DFT results

compound, symmetry, system, functional, remark, result
gaseous CuC5F3H9O5P in the saturated vapor over solid Cu4(C3H9O3P)4(O2CCF3)4 (C3H9O3P has SMILES COP(OC)OC), -, "type: molecular crystal, space group: P-1, Z (primitive): 2, model: ordered (actual crystal disordered)", PBE0-D4//rev-vdW-DF2, "the same calculation in rev-vdW-DF2 missed its lab check on differences between like compounds; melting and decomposition are ignored; this method overstates metal-organics' vapor pressures, on average over tenfold; a very soft mode may overstate the entropy and pressure", mole fraction at the temperature giving a vapor pressure of 1 Torr 0.99
gas-phase reaction Ti(NHMe)4 → TiH(NHMe)3 + HN=CH2, -, -, transition-state theory on PBE0-D3(BJ)//ωB97M-V, not checked against measurements; the saddle lies below the separated products, log10(k∞/s⁻¹) at 200 °C -9.1; log10(k∞/s⁻¹) at 300 °C -5.3; log10(k∞/s⁻¹) at 400 °C -2.7
clean TiN(100), -, "surface Ti atom (bonded to 5 N, and to F of the adsorbate; 0.1 Å below the adsorbate-free surface's top heavy atom; one of 2 alike) beside intact adsorbed hexafluorobutadiene, adsorption density 0.86 nm⁻²", r2SCAN ΔSCF on r2SCAN+rVV10 geometries, "its lab check passed, but had no case like this; partly dissociated, with a bond stretched by over 18%; at best metastable, as a reacted form is lower", titanium 2p3/2 core-electron binding energy shift (ΔCEBE) from the same level in the substrate 0.31 eV; ΔBE_initial(Ti 2p3/2) vs. substrate peak 0.42 eV; core-hole screening contribution to the Ti 2p3/2 BE shift relative to the substrate signal -0.11 eV
Ge dangling bond (backed by two Si and one Ge) with added H near the interface of SiO2 on relaxed Si0.5Ge0.5(001), -, "within Si0.5Ge0.5, 0.5 Å from interface no. 2", r2SCAN meta-GGA, one site in one model; a lower structure may be missing; the same calculation in HSE06 missed its lab check, "dissociation energy for release of a free H atom, defect charge q = 0 in both initial and final states 3.32 eV; H binding energy E_b (free-atom reference, E_F at the Si0.5Ge0.5 VBM, positive = bound) 3.24 eV; energy gain on capture of a neutral H atom from vacuum (Fermi level at the centre of the Si0.5Ge0.5 gap, positive if exothermic) 2.94 eV; E_b vs. free H atom (E_F = E_c of Si0.5Ge0.5, > 0 if bound) 2.64 eV"
(2×1) Si(100) with one fluorine atom chemisorbed on each atom of the surface dimers, -, "etch step (*Si)SnF3 + *Si-F → *Si + *Si + SnF4(g) (SnF4 leaving, with a neighbour's F; once the site has reacted with 2 F2; Sn in place of the reacting Si atom), cell area 1.18 nm²", r2SCAN+rVV10, "its k-points omit Γ, so the gap may be too wide; may include the relief of strain in an etched pit", "slab HOMO energy vs. vacuum after reaction, with any gas-phase product removed -6.70 eV; lowest unoccupied eigenvalue of the reacted slab, referenced to the vacuum level, with no gas-phase products present -5.78 eV"
amorphous indium gallium zinc oxide with an atomic ratio of In:Ga:Zn = 4:1:1, -, "O atom (bonded to 3 In; 3.66 Å from the defect) at an O vacancy (charge +2; the missing O was bonded to 4 In; nearest metals In at 2.2 Å, In at 2.2 Å, In at 2.7 Å, In at 3.4 Å and In at 3.7 Å)", r2SCAN meta-GGA, "not checked against measurements; a learned potential made the glass; includes a lasting rearrangement of the glass; without the cell's charged background, about 0.2 eV higher per unit of positive charge; with the core hole its sign may differ", initial-state O 1s core-level binding energy shift relative to the O average in the defect-free film -0.50 eV; defect-induced initial-state shift in the O 1s binding energy of the same atom -0.06 eV
gaseous Pb(OH)4, -, name: tetrahydroxolead, ωB97M-V//ωB97X-D3(BJ), not checked against measurements, VIE 11.35 eV; adiabatic ionization potential 10.30 eV; EA (vertical) 1.34 eV; adiabatic electron affinity EA_ad 2.21 eV; VDE (anion) 3.49 eV
zinc-blende Ge0.5Si0.5, -, substitutional tungsten impurity at the silicon site, HSE06 hybrid DFT, "spin-orbit coupling matters here, and is left out; less sure for a partly filled d or f shell; a charge may not be stable", (−1/0) CTL above the VBM 1.06 eV; (−1/0) CTL below the CBM 0.03 eV
gas-phase reaction Ta(OMe)5 + H2 → TaH(OMe)4 + MeOH, -, -, ωB97M(2)//PBE0-D3(BJ), not checked against measurements; the saddle lies below the separated products, "ΔH^‡ at 298 K for one step, referenced to isolated reactants 109.4 kJ mol⁻¹"
SiHOC(CH3)(CHC(CH3)(O)) adsorbed on Co/Si-terminated CoSi(100), -, -, rev-vdW-DF2, -, net Bader charge of the adsorbate -0.61 e; ΔΦ_ads at an area of 1.17 nm² per adsorbate -0.51 eV; harmonic ν_max of the adsorbate 3068 cm-1
AlNi, Pm-3m, "freestanding 0.74-nm-thick (111)-oriented thin film, thickness 9 atomic layers, two Al-terminated surfaces, plus an ordered top-side O adlayer, areal density 7.1 at./nm²", r2SCAN meta-GGA, -, geometry-optimised interlayer separation (layers 1 and 2 from the top) 0.983 Å; geometry-optimised interlayer separation (layers 2 and 3 from the top) 0.494 Å; geometry-optimised interlayer separation (layers 3 and 4 from the top) 0.932 Å
"thermal ALD of IrAl on Al/Ir-terminated IrAl(110) using IrH(PF3)4, Al(CH3)3 and H2 in sequence", -, "doses: 10 Pa for 2 s then 100 Pa for 10 s then 100 Pa for 10 s, with 5 s purges", a mean-field microkinetic model on optB88-vdW//rev-vdW-DF2 (worse than guessing on published processes), "this model missed its lab check; growth from the precursor alone may be false; no growth of IrAl, with solid IrP2 favoured; that may be false, as this functional puts deposition too far uphill; not yet steady", net Al loading per cycle at T = 100 °C 0.00 atoms/nm²; net Ir loading per cycle at T = 100 °C 0.00 atoms/nm²
clean Mo(110) surface, -, "reaction [S]* + MoO2Cl2 → Cl* + [S]MoO2Cl* at a full inhibitor layer of hexanethiol (bound by HexSH → C6H13* + S* + ½ H2; 2.6 per nm²), supercell area 1.54 nm², p_gas = 10 Pa", transition-state theory on optB88-vdW//r2SCAN+rVV10, "not checked against measurements; from a constrained structure, not a true saddle; the product can fall back, so it assumes a further step that takes 1 s; with estimated vibrations", "log₁₀ of the net reaction rate per surface site (s⁻¹) at 250 °C, side reactions ignored -2.6; log₁₀ of the net reaction rate per surface site (s⁻¹) at 400 °C, side reactions ignored -2.0; log₁₀ of the net reaction rate per surface site (s⁻¹) at 550 °C, side reactions ignored -2.5"
PtBaSi3, I4mm, after r2SCAN structural relaxation, PBEsol + Boltzmann transport with a constant mean free path, not checked against measurements, "transverse Lorentz-force magnetoresistance Δρ/ρ (mean over three axes, B × MFP = 100 T nm) 1.3 %; transverse Lorentz-force magnetoresistance Δρ/ρ (mean over three axes, B × MFP = 1000 T nm) 36 %; orbital Δρ_∥/ρ_0 averaged over three axes at Bℓ = 100 T·nm 0.63 %; orbital Δρ_∥/ρ_0 averaged over three axes at Bℓ = 1000 T·nm 15 %"
amorphous Si-O-C network in which 9% of the atoms are C and none are H (model stoichiometry Si42C10O64), -, "one Ar atom, at one cell's limiting aperture, a ring window of 10 Si, 1 C and 9 O atoms, centered 2.33 Å from the closest atom of the undeformed glass, nearest contact Ar–O 2.57 Å", r2SCAN+rVV10, not checked against measurements; the glass is a bond-switching model, "E_TS − E_gas for permeation (TS: highest point of the easiest path through the glass, gas: free-gas reference state) 0.90 eV; percolation barrier for diffusion through the glass, measured from the deepest site 1.17 eV; ΔE_ZPE for the barrier to permeation 0.02 eV"
wurtzite Al0.83Sc0.17N with Ga on 16.7% of the cation sites, -, "stress-free, one quasi-random Al32Sc8Ga8N48 cell", r2SCAN+rVV10, this method missed its lab check, piezoelectric coupling coefficient k_t^2 9.7 %
P(OEt)3 adsorbed on bare Cu(111), -, "coverage 0.67 per nm², intact", rev-vdW-DF2, -, shortest bond from adsorbate P to surface Cu 2.24 Å
"single Pt atom on S-deficient freestanding monolayer 1T-ZrS2, one S atom removed from the top surface", -, adsorbed state for incidence from below, r2SCAN+rVV10, this method missed its lab check, "signed height from the midplane of the layer, positive above -1.33 Å"
"Gd,Ta-codoped polar orthorhombic Hf0.5Zr0.5O2 (Pca2₁) with 12.5% Gd and 12.5% Ta on the cation sites", -, "0 GPa, Hf12Zr12Gd4Ta4O64 quasirandom supercell, single configuration, single domain, 1-axis on the long axis, 3-axis on the polarization vector as defined from cubic fluorite", HSE06 hybrid DFT, not checked against measurements, elastic tensor component C11 284 GPa; elastic tensor component C22 380 GPa; elastic tensor component C33 368 GPa; elastic tensor component C23 121 GPa; elastic tensor component C13 78 GPa; elastic tensor component C12 110 GPa
Rh on Ta's site in amorphous Ta4N, -, mean over sites, RPBE on r2SCAN geometries, not checked against measurements; a learned potential made the glass, substitutional formation energy referenced to bulk Rh and bulk Ta -0.10 eV
"α-quartz SiO2(0001) with 9.7 geminal silanols per nm², then modified (added HCl: 4.2 per nm²)", -, "recoil ejection of H3O from the surface, kick along the outward normal to the group H3O as a whole, which has no covalent bonds to the surface and whose O is outermost, 1.44 nm² cell at 0 K, one trajectory after a recoil of 7.099 eV", r2SCAN molecular dynamics, -, E_k of H3O normal to the surface (t = 6.37 fs) 6.82 eV; E_k of H3O normal to the surface (t = 12.84 fs) 6.20 eV; E_k of H3O normal to the surface (t = 19.56 fs) 5.50 eV; E_k of H3O normal to the surface (t = 25.76 fs) 4.94 eV; E_k of H3O normal to the surface (t = 33.71 fs) 4.41 eV; E_k of H3O normal to the surface (t = 40.41 fs) 4.05 eV
cubic BP, -, "substitutional oxygen impurity at the phosphorus site, q = -1, O relaxed off-site, no electron–phonon scattering, defect density 1e20 cm⁻³", PBEsol (partly with r2SCAN force constants) + T-matrix and Boltzmann transport, "the same calculation in r2SCAN missed its lab check on dopants that give free carriers; from a small supercell, whose images affect the defect strongly", "lattice thermal conductivity at 300 K with defect scattering from the mass difference only 404 W m⁻¹ K⁻¹; κ_L (300 K, defect IFC perturbation only) 141 W m⁻¹ K⁻¹"
gas-phase dissociative electron attachment e⁻ + SiEt(NMe2) → SiEt⁻ + NMe2, -, -, r2SCAN-D4//ωB97X-D3(BJ), not checked against measurements, thermodynamic threshold (T = 0 K) 2.69 eV
reaction Ru(C6H6)(chd)* + O* → Ru(C6H6)* + cyclo[CH(O)CH2CH2CHCHCH]* on Ru(10-15), -, "chd: 1,3-cyclohexadiene", r2SCAN+rVV10//rev-vdW-DF2, this method puts whole depositions too far uphill, "reaction energy relative to isolated adsorbed species, without coadsorbate interactions -0.79 eV"